* Sr<sub>5</sub>As<sub>4</sub> (Cmce, #64), temperature: 300: PET-OMAD, anharmonic (SCPH), static frequency at 300 K, on a structure that the potential relaxed and DFT didn't static frequency of the lowest Γ-point optical phonon at 300 K from SCPH with a machine-learned potential 44 cm-1
* InBi3 (R-3m), temperature: 300: PET-MAD, anharmonic (SCPH), static frequency at 300 K, on a structure that the potential relaxed and DFT didn't static frequency of the lowest Γ-point optical phonon at 300 K from SCPH with a machine-learned potential 32 cm-1